Computed values

We ran LAK on Hf3Ir (Pm-3n) and found that its near-Fermi-level density of states (DOS, window half-width ≈ 0.2 eV) is 1.086 states/eV per atom.

When rhombohedral Sr2SbI (R-3m, no. 166) is calculated with TASK, the electron effective mass m* is 0.42 m_0.

We ran MACE-MPA-0 (machine-learned potential) on 4H-Ag (P6_3/mmc, no. 194) (under uniaxial strain of -2% in the [0001] direction) and found that its strain energy per atom is 2.546 meV atom⁻¹ and its uniaxial tensile stress (negative in compression) is -2.267 GPa.

We ran MGGAC on WMoIr2Ru4 (Amm2) (on the lattice of WMoIr2Co4) and found that its near-Fermi-level density of states (DOS, window half-width ≈ 0.2 eV) is 0.487 states/eV per atom.

We ran r²SCAN-L on tetragonal Ta8Co (I4/mmm, no. 139) and found that its near-Fermi-level density of states (DOS, window half-width ≈ 0.2 eV) is 0.918 states/eV per atom.

We ran GGA-PBEsol on tetragonal MnCoTiSi2 (I-4m2, no. 119) and found that its elastic stiffness coefficient c44 is 74.24 GPa, its Poisson's ratio (Hill) is 0.336, its polycrystalline longitudinal sound velocity is 6.923 km/s, its speed of sound (shear waves, polycrystal) is 3.441 km/s and its Debye temperature derived from elastic moduli is 490.0 K.

When PdNi6Sn4 (P3m1) is calculated with AM05, the near-Fermi-level density of states (DOS, window half-width ≈ 0.4 eV) is 0.602 states/eV per atom.

We ran SevenNet-l3i5 (machine-learned potential) on hexagonal Co4PdCu (P-6, no. 174) (under uniaxial strain of -0.8% in the [11-20] direction) and found that its atomic volume is 11.8 Å3/atom.

We ran PET-OMAD-S (machine-learned potential) on SnGe12Si (R3m) (at 6 GPa) and found that its atomic volume is 21.6 Å3/atom.

When hexagonal Mn4GeC2As (P-6m2, no. 187) is calculated with vdW-DF2, the ΔEf is 0.04 eV/atom.

We ran HSE12+SOC on PtAg3 (P63/mmc) (started as Cmcm) and found that its calculated bandgap energy is 0.00 eV.

We ran GGA-PBEsol on triclinic Pb3AsO4F3 (P1, no. 1) and found that its ΔEf is -1.72 eV/atom.

When orthorhombic NiAl3 (Pmmm, no. 47) ((010) plane strained biaxially by -1.6%) is calculated with EAM (force field), the atomic volume is 13.7 Å3/atom.

When GdCo2Ge2 (I4/mmm) is calculated with WC, the calculated bandgap energy is 0.00 eV.

When GeSi2O6 (C222) (+0.8% biaxial strain in the (001) plane) is calculated with rigid-ion Morse (force field), the atomic volume is 15.0 Å3/atom.

We ran HSE06+D3(BJ) on triclinic C16H12O2S9 (P-1, no. 2) (remark: doubtful: it includes the strain energy of another functional's geometry) and found that its ΔEf is -0.04 eV/atom.

When tetragonal MgTaPd6 (P4/mmm, no. 123) is calculated with SevenNet-0 (machine-learned potential), the Voigt–Reuss–Hill shear modulus is 41.34 GPa, the modulus of elasticity (Hill average) is 113.2 GPa, the elastic stiffness coefficient c11 is 186.0 GPa, the elastic stiffness coefficient c12 is 123.2 GPa, the elastic stiffness coefficient c13 is 124.1 GPa and the elastic stiffness coefficient c33 is 178.9 GPa.

We ran r²SCAN on hexagonal Ti6MnSb2 (P-62m, no. 189) and found that its calculated bandgap energy is 0.00 eV.

When tetragonal ordered PbHf0.5Zr0.5O3 (P4/mmm, no. 123) is calculated with HSE, the calculated direct band gap is 3.527 eV.

We ran r²SCAN on trigonal ordered Mg0.25Cd0.25Hg0.5Se (P3m1, no. 156) and found that its atomic volume is 28.6 Å3/atom.

When rhombohedral ordered In0.75Ga0.25Se0.75S0.25 (R3m, no. 160) (sheared by +3.6% between the [11-20] and [0001] axes) is calculated with rev-vdW-DF2 (remark: doubtful: the gap is so narrow that the bands may be inverted), the electron effective mass m* is 0.06 m_0.

When orthorhombic VRh (Cmmm, no. 65) is calculated with r²SCAN, the longest Rh bond length in the first coordination shell is 2.905 Å.

When trigonal Li2CeN2 (P-3m1, no. 164) is calculated with r²SCANh, the calculated direct band gap is 2.524 eV.

We ran r²SCAN on tetragonal MoCo2Al3 (P4/mmm, no. 123) and found that its ΔEf is -0.40 eV/atom.

When trigonal ordered Na0.5Li0.5NbTe2 (P-3m1, no. 164) (at the lattice parameters of NaLiNb2Se4) is calculated with PBEsol+DMFT, the largest long-lived d-shell local moment in the paramagnetic state is 0.022 μB and the maximum instantaneous local moment of a d shell is 1.734 μB.

We ran DFT-LDA on CaYPd4Si2P2 (P4mm) (+3% uniaxial strain along [110]) and found that its calculated bandgap energy is 0.00 eV.

When tetragonal Pb2TiO4 (I4/mmm, no. 139) is calculated with RS-DDH, the calculated direct band gap is 2.500 eV.

When triclinic CuV2O6 (P-1, no. 2) (under uniaxial strain of -1% in the [001] direction) is calculated with r²SCAN, the atomic volume is 12.2 Å3/atom.

When Ir3Co4 (Imm2) is calculated with GGA-PBEsol (remark: not the ground state), the total magnetic moment per atom is 0.73 μ_B/atom.

When trigonal ordered Hf0.5Zr1.5PbAs (P-3m1, no. 164) (P-3m1 atomic arrangement with 17% mixed pairs) is calculated with r²SCAN+rVV10+SOC (remark: doubtful: it includes the strain energy of another functional's geometry), the total-energy difference E − E(ordered P3m1) is 0.090 meV atom⁻¹.

We ran WC on orthorhombic CaCu3O4 (Cmmm, no. 65) (under uniaxial strain of -1.5% in the [010] direction) and found that its calculated bandgap energy is 0.00 eV.

When tetragonal LaCr2Si2 (I4/mmm, no. 139) is calculated with BEEF-vdW, the calculated bandgap energy is 0.00 eV.